Q: What does r2SCAN+rVV10 give for Sr and Hf co-doped wurtzite GaN (8.33% and 8.33% of cation sites, respectively) (stress-free, Ga40Sr4Hf4N48 SQS supercell, one configuration)?
A: The effective coordination number of Ga is 3.9, the mean bond length of Ga is 1.956 Å, the effective coordination number of Sr is 4.0, the mean bond length of Sr is 2.393 Å, the effective coordination number of Hf is 4.1 and the mean bond length of Hf is 2.064 Å.